DFT results

| Crystal | Symmetry | Functional | ρ [g/cc] | Energy relative to competing phases [meV atom⁻¹] | Cohesive energy [eV/atom] | Total density of states (TDOS) at E$_{F}$ [per eV per atom] |
|---|---|---|---|---|---|---|
| orthorhombic La$_{2}$Ni$_{2}$Sn | #71 | DFT-r2SCAN | 7.66 | 47 | 4.60 | 0.45 |
| monoclinic Sc$_{3}$NiGe$_{3}$ | #12 | DFT-r2SCAN | 5.56 | 4 | 4.92 | 0.43 |